DFT results

formula	symmetry	system	method	result	observed
CdPbF6	R-3	-	r2SCAN meta-GGA	density 5.767 g/cm³; mean distance to the nearest neighbour 2.095 Å; lattice constant a 5.312 Å; lattice constant c 15.33 Å; mean distance from the Cd site to its 6 nearest neighbours 2.222 Å	-
Ba4Pd3PtTe4	C2	-	GGA-PBEsol	density 7.709 g/cm³; mean distance to the nearest neighbour 2.937 Å; lattice constant a 6.496 Å; lattice constant b 16.07 Å; lattice constant c 6.496 Å; β of the conventional cell 90.06 °	-
Zr₃TiO₈	P4̄3m	(001) plane strained biaxially by +0.8%	r2SCAN meta-GGA	density 5.644 g/cm³; mean distance to the nearest neighbour 1.998 Å; shortest distance from O to its first shell of neighbours 1.859 Å; longest distance from O to its first shell of neighbours 2.117 Å; strain normal to the (001) plane -0.575 %	-
Sr₂CaMoO₆	C2/m	-	HSE06 hybrid DFT	density 4.915 g/cm³; mean distance to the nearest neighbour 2.062 Å; lattice constant a 9.932 Å; lattice constant b 5.776 Å; lattice constant c 5.832 Å; β of the conventional cell 124.7 °	-
Cd6ZnTe7	R3m	-	r2SCAN meta-GGA	density 5.649 g/cm³; mean distance to the nearest neighbour 2.797 Å; lattice constant a 4.590 Å; lattice constant c 78.94 Å; mean distance from the Te site to its 4 nearest neighbours 2.814 Å	-
MgPb₂Ge₂S₅	R3m	-	GGA-PBEsol	density 5.788 g/cm³; mean distance to the nearest neighbour 2.721 Å; lattice constant a 3.905 Å; lattice constant c 48.50 Å; mean distance from the Ge site to its 6 nearest neighbours 2.698 Å	-
fcc Al	-	-	GGA-PBEsol	density 2.769 g/cm³; mean distance to the nearest neighbour 2.839 Å; lattice constant a 4.015 Å; mean distance from the Al site to its 12 nearest neighbours 2.839 Å	density = 2.7 g/cm³ (fcc), a = 4.032 Å (extrapolated to 0 K)
Y₂MnRe₃Al₄C₂	Fmmm	-	r2SCAN meta-GGA	density 8.123 g/cm³; mean distance to the nearest neighbour 2.328 Å; lattice constant a 8.199 Å; lattice constant b 8.213 Å; lattice constant c 11.21 Å; mean distance from the Re site to its 2 nearest neighbours 2.064 Å	-
SnPbS₂	P3̄m1	-	r2SCAN meta-GGA	density 6.224 g/cm³; mean distance to the nearest neighbour 2.953 Å; mean distance from Pb to its 12 nearest neighbours 3.462 Å	SnPbS2 (teallite, Pnma): density = 6.36 g/cm³ (measured specific gravity)
Pd₃MgO₆	Cmmm	-	r2SCAN meta-GGA	density 6.660 g/cm³; mean distance to the nearest neighbour 1.995 Å; lattice constant a 7.090 Å; lattice constant b 9.878 Å; lattice constant c 3.130 Å; mean distance from the Mg site to its 8 nearest neighbours 2.278 Å	-
IrAu2	I4/mmm	-	r2SCAN meta-GGA	density 19.77 g/cm³; mean distance to the nearest neighbour 2.793 Å; lattice constant a 2.793 Å; lattice constant c 12.62 Å; mean distance from the Au site to its 12 nearest neighbours 2.868 Å	-
CsGeF₃	R3c	-	r2SCAN meta-GGA	density 3.979 g/cm³; mean distance to the nearest neighbour 2.095 Å; lattice constant a 7.030 Å; lattice constant c 15.36 Å; mean distance from the Ge site to its 6 nearest neighbours 2.462 Å	-
LiAlS2	P-4m2	-	r2SCAN meta-GGA	density 2.093 g/cm³; mean distance to the nearest neighbour 2.302 Å; lattice constant a 3.689 Å; lattice constant c 5.715 Å; mean distance from the Al site to its 4 nearest neighbours 2.269 Å	-
Hf₃TaC	Pm3̄m	-	r2SCAN meta-GGA	density 13.34 g/cm³; mean distance to the nearest neighbour 2.432 Å; lattice constant a 4.493 Å; mean distance from the C site to its 6 nearest neighbours 2.246 Å	-
BeAl₂SiP₄	I4̄2m	-	r2SCAN meta-GGA	density 2.393 g/cm³; mean distance to the nearest neighbour 2.259 Å; lattice constant a 5.295 Å; lattice constant c 10.64 Å; mean distance from the P site to its 4 nearest neighbours 2.298 Å	-
FrLuO2	P63/mmc	-	r2SCAN meta-GGA	density 9.674 g/cm³; mean distance to the nearest neighbour 2.505 Å; lattice constant a 3.509 Å; lattice constant c 13.84 Å; mean distance from the Lu site to its 6 nearest neighbours 2.299 Å	-
LiSnBi	R3̄m	-	r2SCAN meta-GGA	density 6.658 g/cm³; mean distance to the nearest neighbour 2.931 Å; lattice constant a 4.609 Å; lattice constant c 27.22 Å; mean distance from the Bi site to its 7 nearest neighbours 2.960 Å	-
TaNSe	R3̄m	-	r2SCAN+D3(BJ)	density 9.175 g/cm³; mean distance to the nearest neighbour 2.278 Å; lattice constant a 3.472 Å; lattice constant c 28.50 Å; mean distance from the Se site to its 3 nearest neighbours 2.667 Å	-
CaTiF6	Fm-3m	+2% uniaxial strain along [110]	r2SCAN meta-GGA	density 2.389 g/cm³; mean distance to the nearest neighbour 1.918 Å; shortest distance from F to its first shell of neighbours 1.870 Å; longest distance from F to its first shell of neighbours 1.871 Å; mean transverse strain -0.825 %	-
ScPdF₆	P1̄	-	r2SCAN meta-GGA	density 4.062 g/cm³; mean distance to the nearest neighbour 1.964 Å; lattice constant a 5.109 Å; lattice constant c 5.512 Å; mean distance from the Pd site to its 6 nearest neighbours 2.023 Å	-
PbCdTe₂	P3m1	-	r2SCAN+rVV10	density 7.045 g/cm³; mean distance to the nearest neighbour 2.934 Å; lattice constant a 4.425 Å; lattice constant c 15.98 Å; mean distance from the Te site to its first shell of neighbours 3.024 Å	-
SrCO₃	P2₁/m	-	r2SCAN meta-GGA	density 3.683 g/cm³; mean distance to the nearest neighbour 1.532 Å; lattice constant a 4.298 Å; lattice constant b 5.081 Å; lattice constant c 6.418 Å; β of the conventional cell 108.2 °	SrCO3 (strontianite, Pnma): density = 3.7 g/cm³
ZrNb₅	C2/m	-	r2SCAN meta-GGA	density 8.203 g/cm³; mean distance to the nearest neighbour 2.822 Å; lattice constant a 10.10 Å; lattice constant b 4.620 Å; lattice constant c 5.936 Å; β of the conventional cell 125.7 °	-
AsBi₅	Cm	-	r2SCAN+D3(BJ)	density 9.027 g/cm³; mean distance to the nearest neighbour 2.900 Å; lattice constant a 12.40 Å; lattice constant b 4.327 Å; lattice constant c 8.642 Å; β of the conventional cell 117.3 °	-
α-quartz SiO₂	P3₂21	-	r2SCAN meta-GGA	density 2.637 g/cm³; mean distance to the nearest neighbour 1.612 Å; lattice constant a 4.920 Å; lattice constant c 5.415 Å; shortest distance from Si to another atom 1.612 Å	density = 2.65 g/cm³ (α-quartz (low quartz)), a = 4.9, c = 5.39 Å (quartz)
TaRh2Al	P4/mmm	-	r2SCAN meta-GGA	density 11.90 g/cm³; mean distance to the nearest neighbour 2.626 Å; lattice constant a 2.885 Å; lattice constant c 6.936 Å; mean distance from the Rh site to its 13 nearest neighbours 2.778 Å	-
Ir₄Tl₄AlB	C2/m	-	r2SCAN meta-GGA	density 15.13 g/cm³; mean distance to the nearest neighbour 2.421 Å; lattice constant a 6.689 Å; lattice constant b 8.675 Å; lattice constant c 6.755 Å; β of the conventional cell 114.6 °	-
BaSr₃Mg₂As₃P	Cm	-	r2SCAN meta-GGA	density 3.982 g/cm³; mean distance to the nearest neighbour 2.844 Å; lattice constant a 16.56 Å; lattice constant b 4.430 Å; lattice constant c 8.011 Å; β of the conventional cell 91.16 °	-
ε-Ag₃Sn	-	-0.75% strain applied along the [010] axis	r2SCAN meta-GGA	density 9.775 g/cm³; mean distance to the nearest neighbour 2.956 Å; shortest distance from Ag to its first shell of neighbours 2.951 Å; longest distance from Ag to its first shell of neighbours 3.052 Å; mean transverse strain 0.263 %	unstrained Ag3Sn (Pmmn): density = 9.83 g/cm³ (aged filings)
K₂SiF₂Cl₄	C2/m	-	r2SCAN meta-GGA	density 2.326 g/cm³; mean distance to the nearest neighbour 2.200 Å; lattice constant a 10.96 Å; lattice constant b 6.871 Å; β of the conventional cell 127.2 °; mean distance from K to its 11 nearest neighbours 3.283 Å	-
MgBeZn₄Te₆	P3m1	-	r2SCAN meta-GGA	density 5.165 g/cm³; mean distance to the nearest neighbour 2.610 Å; lattice constant a 4.306 Å; lattice constant c 21.23 Å; mean distance from the Te site to its 4 nearest neighbours 2.644 Å	-
BeCd3STe3	R3m	-	r2SCAN meta-GGA	density 5.366 g/cm³; mean distance to the nearest neighbour 2.585 Å; lattice constant a 4.345 Å; lattice constant c 43.23 Å; mean distance from the Be site to its 4 nearest neighbours 2.562 Å	-